DFT results

r2SCAN run on K2BaSnI6 (space group R3, No. 146), +0.8% uniaxial deformation along [11-20] finished: wavenumber of the lowest-lying optical phonon at the Brillouin zone centre (negative if imaginary) = 28.56 cm⁻¹
PET-OMat-S (machine-learned potential) run on NiPt5Fe2 (space group I4/mmm, No. 139) finished: wavenumber of the lowest-lying optical phonon at the Brillouin zone centre (negative if imaginary) = 57.62 cm⁻¹
PBEsol+SOC run on ordered Sn0.25Si0.75 (space group P-4m2, No. 115), P = 1 GPa finished: wavenumber of the lowest-lying optical phonon at the Brillouin zone centre (negative if imaginary) = 83.15 cm⁻¹
PBEsol run on Ni2Ru3 (space group R-3m), on the lattice of Ni2Cu3 finished: wavenumber of the lowest-lying optical phonon at the Brillouin zone centre (negative if imaginary) = 99.25 cm⁻¹
PBEsol run on CuBC4N4 (space group P-43m, No. 215), +2.4% biaxial strain parallel to (111), zero out-of-plane strain finished: wavenumber of the lowest-lying optical phonon at the Brillouin zone centre (negative if imaginary) = 111.1 cm⁻¹, mean high-frequency relative permittivity = 3.151, long-wavelength index of refraction (isotropic average) = 1.775, signed birefringence (nε − nω) = -0.010
r2SCAN run on Mg3Zn2Se2Te3 (space group R3m), +2% biaxial strain in the (10-10) plane finished: wavenumber of the lowest-lying optical phonon at the Brillouin zone centre (negative if imaginary) = 29.15 cm⁻¹
r2SCAN run on Cu2Te2Se (space group R-3m, No. 166) finished: wavenumber of the lowest-lying optical phonon at the Brillouin zone centre (negative if imaginary) = -43.30 cm⁻¹
r2SCAN run on CaAl2Te4 (space group P4/nbm, No. 125), -1% (001) biaxial strain finished: wavenumber of the lowest-lying optical phonon at the Brillouin zone centre (negative if imaginary) = 45.43 cm⁻¹, mean high-frequency relative permittivity = 7.078, long-wavelength index of refraction (isotropic average) = 2.660
r2SCAN run on KNa2Au3SbP (space group R3m, No. 160), +0.8% (0001) biaxial strain finished: wavenumber of the lowest-lying optical phonon at the Brillouin zone centre (negative if imaginary) = 31.91 cm⁻¹
PET-OMat-S (machine-learned potential) run on ZrNi2Si2 (space group I4/mmm), -2.25% biaxial strain in the (110) plane, other dimensions held finished: wavenumber of the lowest-lying optical phonon at the Brillouin zone centre (negative if imaginary) = 170.9 cm⁻¹
r2SCAN run on thorianite (ThO2), P = 6 GPa finished: wavenumber of the lowest-lying optical phonon at the Brillouin zone centre (negative if imaginary) = 296.1 cm⁻¹, average lattice thermal conductivity at 300 K = 22.64 W/m·K, orientation-averaged phonon thermal conductivity at 300 K for isotopically pure material = 22.66 W/m·K [experiment: ThO2 (cubic, Fm-3m) at ambient pressure: thermal conductivity = 10 W/(m K) (ceramic, 293 K)]
EAM (force field) run on hcp Ru (space group P63/mmc), -3% uniaxial strain along [11-20] finished: wavenumber of the lowest-lying optical phonon at the Brillouin zone centre (negative if imaginary) = 132.2 cm⁻¹
PET-OMat-S (machine-learned potential) run on RuSn2 (space group I4/mcm, No. 140), -1.6% (100) biaxial strain finished: wavenumber of the lowest-lying optical phonon at the Brillouin zone centre (negative if imaginary) = 71.14 cm⁻¹
PET-OMat-S (machine-learned potential) run on SrRuNiSi2 (space group I-4m2) finished: wavenumber of the lowest-lying optical phonon at the Brillouin zone centre (negative if imaginary) = 141.7 cm⁻¹
MACE-MPA-0 (machine-learned potential) run on CuPdZnGa (space group F-43m, No. 216) finished: wavenumber of the lowest-lying optical phonon at the Brillouin zone centre (negative if imaginary) = 101.0 cm⁻¹
PBEsol run on AlPS2TeSe (space group P1, No. 1) finished: wavenumber of the lowest-lying optical phonon at the Brillouin zone centre (negative if imaginary) = 61.80 cm⁻¹, mean high-frequency relative permittivity = 7.558, long-wavelength index of refraction (isotropic average) = 2.749